Computed values

[r2SCAN, with faces that a learned potential relaxed and DFT didn't] CaTa8O18F6 (space group Pmmm, orthorhombic): formation energy of a 5 nm particle, from slabs that a learned potential relaxed and DFT didn't = -3.132 eV per atom
[r2SCANh] Cu14Hg6In14BPS34 (space group P1, triclinic): density = 5.31 g/cm³